DFT results

| Crystal | Space group | Method | Result |
|---|---|---|---|
| InCuPbS3 | Ama2, No. 40 | r2SCAN | volume 21.0 Å³ per atom |
| CaHfN2 | I4_1/amd, No. 141 | RPA@r2SCAN | energy of formation -1.58 eV per atom |